## Ag(111) at zero adsorbate coverage, etch step HF(g) → F (on 1 Ag) + H (on 3 Ag) (HF breaking its H-F bond), cell area 1.15 nm²
r²SCAN+rVV10 results
zero-point energy correction to the activation barrier, relative to the adsorbed state: -0.15 eV
change in zero-point energy from the separated reactants to the transition state: -0.15 eV
ZPE correction to the adsorption energy before reaction: 0.01 eV
ΔE_ZPE for the reaction, from isolated reactants to product: -0.08 eV

## SiO₂(101) surface (α-cristobalite) bearing 4.9 OH/nm² as single silanols, reaction Hf-O-H* + InMe3 → Hf-O-InMe2* + CH4 (next cycle's ligand exchange; following O-H* + HfCl4 → O-HfCl3* + HCl and then O-HfCl3* + H2O → O-HfCl2(OH)* + HCl and then O-HfCl2(OH)* + H2O → O-HfCl(OH)2* + HCl and then O-HfCl(OH)2* + H2O → O-Hf(OH)3* + HCl; the grafted Hf is bonded to one O and one OH of the surface), surface supercell of 1.63 nm²
r²SCAN+rVV10 results
ΔZPE‡ (transition state minus adsorbed state): -0.09 eV
ZPE contribution to the saddle-point energy relative to the separated reactants: -0.02 eV
ZPE correction to the adsorption energy of the unreacted adsorbed state: 0.07 eV
difference in zero-point energy between the separated products and the separated reactants (products minus reactants): 0.09 eV